* VMoN2 (space group Amm2): r²SCAN calculated density 7.807 g/cm^3, mean distance to the closest neighbouring atom 2.094 angstrom, lattice parameter a 2.806 angstrom, lattice constant b 5.461 angstrom, c-axis lattice parameter 9.710 angstrom, V-site bond length averaged over the 6 nearest neighbours 2.100 angstrom
* rhombohedral Ga6AlP3Sb4 (space group R3m, no. 160): PET-OMAD-S (machine-learned potential) B0 59 GPa